Simulation summary

At the HSE06+D3 level, CF2OS (P21/c) (-0.75% biaxial strain in the (010) plane) shows a volume per atom of 16.2 Å3/atom. According to DD-r2SCANH, C14H16N2O6 (P-1) (at 2 GPa) has a computed smallest direct gap of 3.290 eV. At the PET-OMat-S (machine-learned potential) level, CaIrPd (Imma) shows a lowest ω_opt(Γ) (< 0 if imaginary) of 79.86 1/cm. At the mTASK level, ordered MgSe0.125Te0.875 (No. 25) shows a hole conductivity effective mass (directional harmonic mean) of 0.594 m_0. According to r2SCAN+rVV10, C18H10Cl2 (No. 2) (at a pressure of 6 GPa) has a hole conductivity effective mass (directional harmonic mean) of 1.663 m_0. According to DFT (PBEsol), Al2Ti2O7 (C2/c) (at 12 GPa) has a volume per atom of 10.2 Å3/atom. At the DD-RSH-CAM level, C16H4F6P2Te2 (No. 2) shows a computed smallest direct gap of 2.470 eV. According to HSE06 hybrid DFT, Na2HgMnCl6 (R3) has a computed band gap of 2.59 eV.